First-principles data

According to r²SCAN+U, AgMnF4 (P21/c) has a calculated least direct gap slope with log volume of 1.89 eV, a log moment slope with log volume of 0.00 and a hydrostatic bulk modulus of 56.8 GPa.
According to r²SCAN+U, CuMg30MnO32 (#123) has an electron mass (in the ab plane) of 46 m_e and an electron mass (along c) of 0.34 m_e.
According to r²SCAN, Ta4AlGeC2 (#187) has a wavelength (dip in reflectance) of 500 nm and a reflectance (dip in reflectance) of 42 %.
According to r²SCAN, SrCd2 (#74) has a plasma frequency of 3.75 eV, a rms Fermi velocity of 5.20 ×10⁵ m/s, a resistivity times mean free path of 20.7 ×10⁻¹⁶ Ω m², a lowest plasma frequency of 3.38 eV, a highest plasma frequency of 4.09 eV and a resistivity times mean free path along best axis of 19.5 ×10⁻¹⁶ Ω m².
At the r²SCAN level, PrMgRh (Pnma) shows a permittivity at 633 nm (ε1) of 2.2 and a permittivity at 633 nm (ε2) of 22.
According to r²SCAN+rVV10, Rb2CdZnCl6 (R-3) has an electron density of states mass of 0.30 m_e, an effective density of conduction states at 300 K of 4.1e+18 per cm³, a distance to the next conduction band of 3.71 eV, a hole mass of 1.0 m_e, a hole density of states mass of 5.2 m_e and an effective density of valence states at 300 K of 3e+20 per cm³.
At the r²SCAN level, Y2ScCu6 (#191) shows a resistivity times mean free path along worst axis of 13.6 ×10⁻¹⁶ Ω m².
At the r²SCAN level, Ti5Au (#65) shows a states at the Fermi level of 0.59 per eV per atom.